magnesium gallium selenide (MgGa2Se4) (No. 121) by PET-OMat-S (machine-learned potential) (remark: without LO-TO splitting) -> highest-frequency Γ mode without LO–TO splitting 273 cm^-1
LiZnGe (F-43m) by AM05 (remark: without LO-TO splitting) -> highest-frequency Γ mode without LO–TO splitting 449 cm^-1
Zn4Cu (No. 139), in the Pt4Cu lattice by DFT-r2SCAN (remark: without LO-TO splitting) -> highest-frequency Γ mode without LO–TO splitting 169 cm^-1
AgCdInS3 (Cm) by PET-OMat-S (machine-learned potential) (remark: without LO-TO splitting) -> highest-frequency Γ mode without LO–TO splitting 315 cm^-1
NaAgO (No. 67) by MACE-MPA-0 (machine-learned potential) (remark: without LO-TO splitting) -> highest-frequency Γ mode without LO–TO splitting 426 cm^-1
barium stannate (BaSnO3) (No. 12), in the PbSnO3 lattice by rVV10 (remark: without LO-TO splitting) -> highest-frequency Γ mode without LO–TO splitting 641 cm^-1 [expt.: BaSnO3 (cubic perovskite, Pm-3m): highest zone-centre phonon = 723 cm⁻¹ (single crystal, LO3 mode, flux-grown, far-IR spectroscopy)]
Zn5OSe4 (No. 119) by MACE-MPA-0+D3(BJ) (machine-learned potential) (remark: without LO-TO splitting) -> highest-frequency Γ mode without LO–TO splitting 362 cm^-1
epsilon-Ti2N (P42/mnm), +1.5% uniaxial strain along [110] by DFT-PBEsol (remark: without LO-TO splitting) -> highest-frequency Γ mode without LO–TO splitting 658 cm^-1